DFT results

According to r²SCAN+rVV10 with HSE06 band edges, H vacancy in PrErH2Cl4 in P-6m2 (site 1f at 2/3 1/3 0.5) (remark: further charges may be stable) has a 300 K emission peak width (FWHM) for capture of a VBM hole by the 0 charge state of 0.52 eV. At the r²SCAN with HSE06 band edges level, a La-on-Pt antisite (La(Pt)) in BaLa₂PtO₅ in P4/mbm (optimal growth conditions for forming the defect) (remark: further charges may be stable) shows a defect formation energy E^f for a mid-gap Fermi level of 2.71 eV.